Computed values

compound & system & theory & remark & result \\
\hline
an isolated pair of neutral S and Lu atoms & lowest electronic state found, head-on collision, by centre-of-mass energy & scalar-relativistic LDA & not checked against measurements & distance of closest approach (at 1 eV) 1.666 Å; distance of closest approach (at 3 eV) 1.618 Å; distance of closest approach (at 10 eV) 1.493 Å; distance of closest approach (at 30 eV) 1.295 Å; distance of closest approach (at 100 eV) 1.035 Å; distance of closest approach (at 300 eV) 0.804 Å \\
isolated neutral Ca–Hf atom pair & lowest state found, impact parameter b = 0, vs. E$_{cm}$ & scalar-relativistic CCSD(T) & not checked against measurements; lacks spin-orbit coupling, which matters here & distance of closest approach (at 1 eV) 2.430 Å; distance of closest approach (at 3 eV) 2.085 Å; distance of closest approach (at 10 eV) 1.689 Å; distance of closest approach (at 30 eV) 1.389 Å; distance of closest approach (at 100 eV) 1.084 Å \\